Calculated properties

Rh6B2Sn5 (space group P-62m), +1.6% uniaxial strain along [11-20], other dimensions held by SevenNet-l3i5 (machine-learned potential) → strain energy 2.411 meV per atom, uniaxial stress σ (positive in tension) 2.807 GPa